Calculated properties

GGA-PBE predicts that Pb2HfZrO6 in R3m (+2.4% biaxial strain in the (11-20) plane, other dimensions held) (remark: doubtful) has a directionally averaged hole effective mass (harmonic mean) of 1.832 m_e.
MACE-MPA-0 (machine-learned potential) predicts that YLuO<sub>3</sub> in R-3c, #167 has an enthalpy of formation of -3.62 eV/atom.
GGA-PBEsol predicts that PtTe in R-3m (+2% biaxial strain in the (0001) plane) has an electronic DOS in a window of about ±0.2 eV centered on the Fermi energy of 0.497 states/eV per atom and a mean carrier speed at the Fermi energy of 7.874 10⁵ m/s.
PET-OMat-S (machine-learned potential) gives AgCuAu<sub>2</sub>Sn<sub>2</sub> in Immm, #71 (uniaxial ε_[001] = +1.5%, ε<sub>⊥</sub> = 0) a total energy per atom referenced to zero strain of 1.611 meV atom⁻¹ and a uniaxial stress (tension positive) of 1.660 GPa.